{"formula": "OH-terminated amorphous HfO2 (6.7 OH nm⁻²)", "case": "reaction O-H* + Ru(tmm)(CO)3 → O-Ru(CO)3(tmm·H)* (Ru(tmm)(CO)3 = tricarbonyl(trimethylenemethane)ruthenium) at a full inhibitor layer of butylphosphonic acid (bound by BuPO3H2 + OH* → PC4H10O3* + H2O; 3.3 per nm²), less one molecule per cell,, 1.19 nm² cell", "xc": "ωB97M-V//r²SCAN+rVV10", "remark": "not checked against measurements; from a constrained structure, not a true saddle; one patch of a glass that a learned potential made; the true top may be higher", "transition-state energy relative to the separated reactants [eV]": 0.48, "activation energy Ea referenced to the adsorbed state [eV]": 1.25, "transition-state energy difference between the inhibited and uninhibited surfaces (inhibited − uninhibited, each at its best site) [eV]": -0.07}
{"formula": "OH-terminated amorphous SiO2 (4.1 OH nm⁻²)", "case": "reaction O-H* + Hf(NO3)4 → O-Hf(NO3)3* + HNO3 at a full inhibitor layer of (dimethylamino)trimethylsilane (bound by SiMe3(NMe2) + H* → SiC3H9* + C2H7N; 2.8 per nm²), less one molecule per cell,, 1.45 nm² cell", "xc": "rev-vdW-DF2//r²SCAN+rVV10", "remark": "not checked against measurements; one patch of a glass that a learned potential made; the slab has a lower form", "transition-state energy relative to the separated reactants [eV]": -0.41, "activation energy Ea referenced to the adsorbed state [eV]": 0.36, "transition-state energy difference between the inhibited and uninhibited surfaces (inhibited − uninhibited, each at its best site) [eV]": -0.17, "reaction energy from the separated reactants to the adsorbed products [eV]": -0.45, "overall energy change of reaction from isolated reactants to isolated products [eV]": 0.27}
{"formula": "clean (110) surface of tungsten", "case": "reaction [C2H3O2]* + AlMe2(OiPr) → Me* + [C2H3O2]AlMe(OiPr)* (AlMe2(OiPr) = isopropoxodimethylaluminium) at a full inhibitor layer of acetic acid (bound by AcOH → C2H3O2* + ½ H2; 7.4 per nm²), 1.48 nm² cell", "xc": "optB88-vdW//r²SCAN+rVV10", "remark": "not checked against measurements; a higher saddle may lie on the way; from a constrained structure, not a true saddle", "transition-state energy relative to the separated reactants [eV]": 0.55, "activation energy Ea referenced to the adsorbed state [eV]": 2.04}
{"formula": "amorphous phase of Si3N4", "case": "reaction Si-N + NH3 → Si-NH2 + H-N of one molecule with one Si-N bond, at one 1.74 Å bond picked as typical, with the attacked Si bonded to 4 N, and the leaving N to 3 Si at angles of 109° and 130° to the bond", "xc": "PBE0-D3(BJ) on r²SCAN+rVV10 geometries", "remark": "barely checked against measurements; a learned potential made the glass; probably about 0.2 eV too low, to judge by coupled cluster on molecules; the attacked bond doesn't fully break; a higher saddle may lie on the way", "ΔE‡ (relative to the separated gas molecule and glass) [eV]": 2.43}
{"formula": "amorphous Al2O3 with 7.2 OH per nm²", "case": "reaction O-H* + Ru(tmm)(CO)3 → O-Ru(CO)3(tmm·H)* (Ru(tmm)(CO)3 = tricarbonyl(trimethylenemethane)ruthenium) at a full inhibitor layer of acetylacetone (enol) (bound by Hacac + OH* → C5H7O2* + H2O; 3.6 per nm²), 1.11 nm² cell", "xc": "optB88-vdW//r²SCAN+rVV10", "remark": "not checked against measurements; a higher saddle may lie on the way; a surface atom is drawn up, over an unknown barrier; an unconfirmed saddle; one patch of a glass that a learned potential made; the slab has a lower form", "transition-state energy relative to the separated reactants [eV]": 1.74, "activation energy Ea referenced to the adsorbed state [eV]": 2.47, "transition-state energy difference between the inhibited and uninhibited surfaces (inhibited − uninhibited, each at its best site) [eV]": 1.35}
{"formula": "clean (0001) surface of ruthenium", "case": "reaction Ru(chd)(CO)3 → Ru(chd)(CO)2* + CO* (Ru(chd)(CO)3 = tricarbonyl(1,3-cyclohexadiene)ruthenium) at a full inhibitor layer of pyridine (bound by pyridine → pyridine*; 2.5 per nm²), 1.57 nm² cell", "xc": "r²SCAN+rVV10", "remark": "not checked against measurements; the inhibitors move aside, over an unknown barrier; the top may be a constrained point on the way into the layer", "transition-state energy relative to the separated reactants [eV]": 0.39, "transition-state energy difference between the inhibited and uninhibited surfaces (inhibited − uninhibited, each at its best site) [eV]": 4.46}
{"formula": "bare Cu(111)", "case": "reaction HfCp(NMe2)3 → C11H22HfN3* + H* (by C-H scission; HfCp(NMe2)3 = (cyclopentadienyl)tris(dimethylamido)hafnium) at a full inhibitor layer of butylamine (bound by BuNH2 → C4H10N* + ½ H2; 6.1 per nm²), less one molecule per cell,, 1.48 nm² cell", "xc": "r²SCAN+rVV10", "remark": "not checked against measurements; a higher saddle may lie on the way; a surface atom is drawn up, over an unknown barrier; an unconfirmed saddle", "transition-state energy relative to the separated reactants [eV]": 2.04, "activation energy Ea referenced to the adsorbed state [eV]": 2.60, "transition-state energy difference between the inhibited and uninhibited surfaces (inhibited − uninhibited, each at its best site) [eV]": 2.68}
{"formula": "clean (110) surface of molybdenum", "case": "reaction MoO2Cl2 → MoO2Cl* + Cl* at a full inhibitor layer of trimethoxy(propyl)silane (bound by Si(nPr)(OMe)3 → SiC5H13O2* + CH2O* + ½ H2; 2.0 per nm²), 1.54 nm² cell", "xc": "rev-vdW-DF2//r²SCAN+rVV10", "remark": "not checked against measurements; the inhibitors move aside, over an unknown barrier; the top may be a constrained point on the way into the layer", "transition-state energy relative to the separated reactants [eV]": -0.34}